First-principles data

HSE06 run on diamond cubic Si (space group Fd-3m), iodine at a substitutional site, charge +1 (remark: rough, as its electronic state depends on the k-points) finished: distance from I to Si (the 4 nearest Si) = 2.79 Å, stretching force constant between I and Si (the 4 nearest Si) = 0.9 eV/Å²
HSE06 run on 4H-SiC, iodine dopant on a carbon site, 4H polytype, hexagonal (h) C site, charge +3 (remark: from a small supercell, whose images affect the defect strongly) finished: distance from I to Si (the 3 nearest Si) = 2.37 Å, stretching force constant between I and Si (the 3 nearest Si) = 11.7 eV/Å², distance from I to Si (the 4th nearest Si) = 2.40 Å, stretching force constant between I and Si (the 4th nearest Si) = 10.2 eV/Å²